At the r2SCAN+rVV10 level, a C atom (in C2H6N; bonded to 3 H and N; one of 2 alike) of reacted Sn(NMe2)4 (split into C6H18N3Sn (on Ru) and C2H6N (on Ru)) on Ru(0001) surface with a 1/4 ML p(2×2) oxygen adlayer in hcp hollow sites (surface concentration Γ = 0.99 nm⁻²) (remark: other products may be lower) shows a shortest C-H bond distance of 1.09 Å, a longest C-H bond distance of 1.10 Å, a r(C-N) of 1.45 Å and a height h above the top non-H atom of the adsorbate-free slab of 1.7 Å.
At the scalar-relativistic ωB97M-V level, an isolated neutral Ti–I atom pair (lowest potential curve found, separated-atom asymptote set to zero) (remark: not checked against measurements) shows a pair potential V(r) at r = 2 Å of 0.549 eV, a pair potential V(r) at r = 2.2 Å of -1.704 eV and a pair potential V(r) at r = 2.4 Å of -2.748 eV.
According to PBEsol + a wind-force scattering model, the hop of a single Ag impurity into an adjacent Rh vacancy in elemental rhodium (Rh) (Fm-3m, no. 225) (hop length 2.69 Å, hop vector (0, 0.5, 0.5) in units of the lattice vectors a, b, c) (remark: the same calculation in r2SCAN missed its lab check; the calculated sign isn't robust; its sign is often wrong in transition metals) has a wind effective valence times resistivity, K, with the current parallel to the atomic jump (negative sign for a wind force along the electron flow) of -1 micro-ohm cm.
According to PBEsol (partly with r2SCAN force constants) + T-matrix and Boltzmann transport, Pt on Si's site in β-Si3N4 (P63/m) (charge -4, Pt relaxed off the site, no free-carrier scattering, 1e20 defects/cm³, averaged over directions) (remark: the same calculation in r2SCAN missed its lab check on dopants that give free carriers; the defect's scattering is probably a little low; this method makes the pure crystal's conductivity far too high) has a phonon thermal conductivity at 200 K of 44.6 W/(m K), a phonon thermal conductivity at 400 K of 32.5 W/(m K) and a phonon thermal conductivity at 600 K of 26.2 W/(m K).
According to r2SCAN+rVV10, MoF6 adsorbed on amorphous HfO2 with 6.7 OH/nm² (lateral cell area: 1.19 nm²) (remark: not checked against measurements; includes a rearrangement of the surface; one patch of a glass that a learned potential made) has a molecular ΔE_ads (negative for binding) of -2.63 eV.
At the r²SCAN level, the Σ55 (756)[11-2] symmetric tilt grain boundary in fcc Ir (remark: this method missed its lab check) shows a grain-boundary energy γGB of 1.562 J m⁻² and an interface excess volume per area of 0.27 Å.
According to r²SCAN, Hf on Al's site in alpha-Al2O3 (R-3c) (charge +1) has an on-site IFC of Hf (softest axis) of 28.1 eV/Å², a Hf self-force constant in the principal direction of intermediate stiffness of 36.4 eV/Å² and a Hf self-force constant along the stiffest principal axis of 36.4 eV/Å².
At the r²SCAN level, an O atom (bonded to 2 Ga and 1 Zn; 3.45 Å from the defect) at interstitial H (charge +1; as a hydroxyl; nearest metals Zn at 2.4 Å, Zn at 2.5 Å, In at 2.7 Å, Ga at 3.5 Å and In at 3.6 Å) in reduced-density amorphous InGaZnO4 (ρ = 5.24 g cm⁻³) (remark: such values missed their lab check; a learned potential made the glass) shows a ¹⁷O quadrupolar coupling constant C_Q of -5.78 MHz and a η (EFG) of 0.65.
At the PBEsol on r2SCAN+rVV10 geometries level, (001)-oriented polar orthorhombic Hf0.5Zr0.5O2 (space group Pca2_1) between short-circuited (110)-oriented tungsten electrodes (8 cation planes thick, ordered alloy, bcc W strained to fit the film, abrupt single-domain model, polarization counted from cubic fluorite, with 1 O removed for each outermost cation at its top interface, at the bottom electrode) (remark: the same calculation in r2SCAN+rVV10 missed its lab check; includes any change in the interface's bonding) shows a ferroelectric modulation of the electron barrier height (polarisation away from minus towards the electrode) of -0.49 eV.
According to HSE06 (partly with r2SCAN force constants) + T-matrix and Boltzmann transport, P on B's site in BN (F-43m) (charge +1, 1 unpaired electron, no free-carrier scattering, 1e20 defects/cm³) (remark: the same calculation in r2SCAN missed its lab check on dopants that give free carriers; leaves out scattering by the defect's spin or reorientation) has a mean inverse phonon lifetime at 3 THz from the defect mass difference alone of 0.059 ns⁻¹, a mean inverse phonon lifetime at 4 THz from the defect mass difference alone of 0.20 ns⁻¹, a mean inverse phonon lifetime at 6 THz from the defect mass difference alone of 1.3 ns⁻¹, a mean inverse phonon lifetime at 8 THz from the defect mass difference alone of 6.3 ns⁻¹, a mean inverse phonon lifetime at 12 THz from the defect mass difference alone of 100 ns⁻¹ and a mean inverse phonon lifetime at 16 THz from the defect mass difference alone of 85 ns⁻¹.
According to r²SCAN, Ti_Zr in ordered Hf0.5Zr0.5O2 (P-1, no. 2) (alloy with ordered site occupancies) has a Ti–O nearest-neighbour bond length for charge -1 of 2.03 Å, an off-center distance of the Ti dopant, charge state -1 of 0.05 Å, a Ti–O nearest-neighbour bond length for charge -2 of 2.11 Å and an off-center distance of the Ti dopant, charge state -2 of 0.06 Å.
According to PBEsol on rescaled r2SCAN geometries (VASP), Tl on Si's site at the triple Shockley stacking fault (5,3) on (0001) in SiC (P63mc) (4H polytype, Zhdanov numbers counted towards the Si face, charge -1) (remark: not checked against measurements; uncertain by about 0.01 eV from the potential step across the fault) has a segregation energy (on the site nearest the fault plane, negative if bound, from the bulk's hexagonal site, from the side of the polar fault on which the guest's energy is lower) of 0.127 eV and a segregation energy (on the lowest site near the fault, negative if bound, from the bulk's hexagonal site, from the side of the polar fault on which the guest's energy is lower) of 0.052 eV.
According to rev-vdW-DF2, C2H5SH adsorbed on bare Mo(110) (adsorbed without dissociation, 0.89/nm²) (remark: at best metastable, as a reacted form is lower in r2SCAN+rVV10) has a shortest adsorbate–surface S–Mo distance of 2.44 Å.
At the r2SCAN+rVV10//rev-vdW-DF2 level, solid C20H28N8Si (SMILES Cc1cc(C)n([Si](n2nc(C)cc2C)(n2nc(C)cc2C)n2nc(C)cc2C)n1) (molecular crystal, space group P-1, Z = 4 in the primitive cell) (remark: the same calculation in rev-vdW-DF2 missed its lab check on differences between like compounds) shows an electronic energy change on sublimation (no vibrational terms) of 156.8 kJ/mol and a heat of sublimation at 298 K (approximated as static energy − 2RT) of 151.9 kJ/mol.
According to rev-vdW-DF2, the band of the Si-H stretch of SiH bonded to three Si (3 modes per cell) at the reacting site after the step SiHCl3(g) → SiHCl2* + Cl* (at two bonded surface atoms (bare Si and bare Si)) on otherwise H-covered Si(110) (1.3 nm² cell) (remark: the product may have lower forms) has an intensity-weighted ⟨ν̃_harm⟩ of 2105 cm^-1.
At the r2SCAN+rVV10//rev-vdW-DF2 level, the reaction CHNH2* → CHNH* + H* on Si-terminated MnP-type RhSi(011) (axes b < a < c) (remark: the same calculation in rev-vdW-DF2 missed its lab check; the barrier may be too low, as DFT didn't follow the whole path) shows an activation energy from the adsorbed reactant of 0.80 eV.
At the scalar-relativistic r2SCAN level, an isolated pair of neutral Be and Ca atoms (lowest electronic state found, the interaction energy over the bare nuclei's repulsion) (remark: not checked against measurements) shows a ratio of the interatomic potential to the unscreened nuclear Coulomb repulsion at 0.07 Å of 0.624, a ratio of the interatomic potential to the unscreened nuclear Coulomb repulsion at 0.1 Å of 0.529, a ratio of the interatomic potential to the unscreened nuclear Coulomb repulsion at 0.125 Å of 0.467, a ratio of the interatomic potential to the unscreened nuclear Coulomb repulsion at 0.15 Å of 0.416, a ratio of the interatomic potential to the unscreened nuclear Coulomb repulsion at 0.2 Å of 0.338 and a ratio of the interatomic potential to the unscreened nuclear Coulomb repulsion at 0.25 Å of 0.275.
According to optB88-vdW//rev-vdW-DF2, the fragmentation of adsorbed SiFCH3 into CH3 and SiF adspecies on Si-terminated NbSi2(10-12) (remark: not checked against measurements) has a reaction energy at infinite separation of the adsorbed species of -0.34 eV.
At the LDA level, La-doped rocksalt Al0.67Sc0.33N with 8.33% of the cation sites substituted (relaxed lattice parameters and positions (zero stress), one Al28Sc16La4N48 SQS, no configurational averaging) (remark: the same calculation in r2SCAN+rVV10 missed its lab check) shows an energy relative to the wurtzite phase of 136.3 meV per formula unit.
At the rev-vdW-DF2 level, the CH(SiI)CHCHCHCH ring adsorbed on Co/Si-terminated CoSi(100) shows an adsorbate Si–C bond length of 1.91 Å and a maximum C–C bond distance in the adsorbate of 1.55 Å.
According to one-shot HSE06 on r2SCAN+rVV10 orbitals and geometries, a free-standing ZrO2 slab (parent phase: monoclinic P21/c, orientation: (-101), cation layers: 8) (with 3 adsorbed HCl per face in a 35 Å² surface unit cell) (remark: not checked against measurements; sensitive to the arrangement of H; the k-mesh can miss a band edge) has an electron affinity (EA) based on the bulk conduction band edge, averaged over the top and bottom surfaces of 3.91 eV.
According to r2SCAN+rVV10, a gain peak (mostly the antisymmetric N-C stretch of CH3 bonded to N) in the infrared difference spectrum (after less before, reacting groups only, field normal to the surface, 20 cm-1 line width) of the step O-H* + SiMe2(NMe2)2 → O-SiMe(NMe2)2* + CH4 on amorphous SiO2 with 4.1 OH/nm² (lateral cell size 1.5 nm²) (remark: such values missed their lab check in r2SCAN+rVV10; one small patch, and a learned potential made the glass; the product may have lower forms) has a band position (harmonic approximation) of 1199 cm^-1.
At the ωB97M-V/SMD//B3LYP-D4 level, the aqueous cleavage of the Si-Ge bond of SiH2F-GeH3 (a cluster model of SiGe) by OH⁻ (3 further explicit waters, etchant at 1 mol/L, associative path) (remark: this method missed its lab check; no saddle was found, so a constrained structure stands in for it; in ωB97M-V/SMD it lies below a neighboring minimum, so is no barrier from that side) shows an activation free energy ΔG‡ from the isolated reactants to TS1 at 25 °C (H transfer with formation of the Si-O bond) of 30.3 kJ/mol.
At the HSE06 on r2SCAN geometries level, an O atom (bonded to 2 In and 2 Zn; 3.27 Å from the defect) at an O vacancy (charge +2; the missing O was bonded to 1 In and 2 Zn; nearest metals Zn at 2.2 Å, In at 2.6 Å, Zn at 2.9 Å, Zn at 3.2 Å and In at 3.2 Å) in a-InGaZnO (In:Ga:Zn = 3:1:2) (remark: such values missed their lab check; a learned potential made the glass) shows a ¹⁷O quadrupolar coupling constant C_Q of -2.00 MHz.
At the PBEsol on HSE06 geometries level, the model's 3 O atoms bonded to four Al in the amorphous Al2O3 in a stack of Al2O3 on In0.5Ga0.5As(110) (remark: atoms' shifts narrowly missed their lab check; one small model of the interface; the alloy is an ordered stand-in) shows a mean O 1s chemical shift (initial state) from the average binding energy in the bulk-like region of the amorphous Al2O3 of 0.22 eV, a lowest initial-state contribution to the oxygen 1s chemical shift from the mean peak position inside the amorphous Al2O3 of -0.06 eV and a highest initial-state O 1s CLS from the average line in the interior of the amorphous Al2O3 of 0.42 eV.
According to RPBE//rev-vdW-DF2, an adlayer of MeCp on Sc/Si-terminated ScSi(010) (axes c < a < b) (simulation cell of 1.6 nm² in the surface plane) (remark: not checked against measurements) has an E_f per adsorbate at 0.6 nm⁻² (average, referenced to CH4(g) and H2(g)) of 6.03 eV, an E_f per adsorbate at 1.3 nm⁻² (average, referenced to CH4(g) and H2(g)) of 6.07 eV, an E_f per adsorbate at 1.9 nm⁻² (average, referenced to CH4(g) and H2(g)) of 6.21 eV, an E_f per adsorbate at 2.5 nm⁻² (average, referenced to CH4(g) and H2(g)) of 6.38 eV, an E_f per adsorbate at 3.1 nm⁻² (average, referenced to CH4(g) and H2(g)) of 6.73 eV and an E_f per adsorbate at 4.4 nm⁻² (average, referenced to CH4(g) and H2(g)) of 7.38 eV.
According to PBE0-D3(BJ), gaseous ZrF (remark: a ground state's spin is unsure) has a permanent dipole moment of 1.97 D, a highest occupied molecular orbital eigenvalue, ε_HOMO of -4.79 eV, a calculated ε_LUMO − ε_HOMO of 2.67 eV, a ZPE of 4.1 kJ/mol, an entropy at 298 K and standard pressure of 238 J/(mol K) and a harmonic frequency of the mode with the highest IR intensity of 690 cm^-1.
According to ωB97M-V/SMD//B3LYP-D4, the transition state in the aqueous cleavage of the Al-N bond of [Al(OH)3-NH2]⁻ (a cluster model of AlN in an alkali) by acid hydrolysis with H3O⁺ (3 further explicit waters, etchant at 1 mol/L, hydrolysis; at this point: Al-N breaks) has an Al–N(leaving group) Wiberg bond index of 0.10, a central Al atomic charge (IAO) of 1.52 e and an IAO partial charge of the leaving nitrogen atom of -0.84 e.
At the ωB97M-V/C-PCM//B3LYP-D4 level, the NH3-promoted aqueous-phase hydrolysis of the Si-O linkage in the Si(OSiH3)2F-OSiH3 cluster representing SiO2 (explicit solvation by 3 further H2O, 1 mol dm⁻³ etchant, by an associative mechanism) (remark: this method missed its lab check; the change with temperature is unreliable) shows a log10 of the per-bond transition state theory rate in s⁻¹ at 80 °C in 1 M etchant of 2.2.
At the r2SCAN+rVV10 level, Ru/GaN(10-10) (single adatom, bare surface) (remark: this method missed its lab check on metal adatoms) shows an energy of adsorption from the free atom (negative for stable adsorption) of -2.984 eV.
At the r2SCAN+rVV10 level, the etch step *In + *PH + HF(g) + HF(g) → *In-F + *PH-H + HF(g) (HF splitting its H-F bond over In and PH, with a second HF as the proton's relay) on InP(100)-(2×2), ending in P dimers with one H each (lateral cell area of 1.39 nm²) shows a zero-point energy contribution to the activation energy from the adsorbed state of -0.08 eV, a ZPE correction to ETS (referenced to separated reactants) of 0.04 eV, a ZPE correction to ΔE_coads of both molecules before reaction of 0.12 eV and a ZPE correction to the reaction energy (separated reactants → separated products) of 0.01 eV.
According to rev-vdW-DF2, the step with initial state CO* and final state C* + O* on Pt (111) (remark: this method missed its lab check) has an activation energy from the adsorbed reactant of 3.55 eV and a saddle-point energy with respect to the gaseous reactant of 1.63 eV.